Within vdW-DF-cx, orthorhombic Ti3Sn ((001) plane strained biaxially by -3%) is found to have a N(E) within ~0.2 eV of EF of 0.939 states/eV per atom, a ΔE vs. the undeformed cell of 25.84 meV/atom and an average in-plane stress (tensile positive) of -8.374 GPa.